[B2GP-PLYP-D3(BJ)//ωB97X-D3(BJ)] the gas-phase dissociative electron attachment e⁻ + Ta(CH2SiMe3)Cl4 → TaCl4⁻ + CH2SiMe3 (remark: not checked against measurements; a ground state's spin is unsure): thermochemical threshold Eth(0 K) = 1.02 eV